{"compound": "the reaction CH3CH(CH3)CH2C(CH3)CH3* → CH3CH(CH3)CHC(CH3)CH3* + H* on Ru(0001)", "method": "harmonic transition-state theory on optB88-vdW//rev-vdW-DF2", "remark": "the same calculation in rev-vdW-DF2 missed its lab check on barriers", "log10 k_fwd (s⁻¹) at 200 °C": 9.6, "log10 k_fwd (s⁻¹) at 300 °C": 10.2, "log10 k_fwd (s⁻¹) at 400 °C": 10.6, "log10 of the reverse reaction rate per site in s⁻¹ at unit coverages and 300 °C": 6.0}
{"compound": "reaction MoCp(CO)2(NO)* → Mo(cyclo[CCHCHCHCH])(CO)2(NO)* + H* on Mo(110) precovered with 4.6 H per nm²", "system": "1.75 nm² cell", "method": "harmonic transition-state theory on r2SCAN+rVV10//rev-vdW-DF2", "remark": "the same calculation in rev-vdW-DF2 missed its lab check on clean surfaces' barriers; the barrier may be too high, as the path starts above the reactants' lowest state; may be too fast, as any rise to the separated fragments isn't counted", "log10 k_fwd (s⁻¹) at 200 °C": -1.6, "log10 k_fwd (s⁻¹) at 300 °C": 1.1, "log10 k_fwd (s⁻¹) at 400 °C": 3.0, "common logarithm of the reaction probability per surface collision from the gas phase at 300 °C, layer blocking not included": 0.0}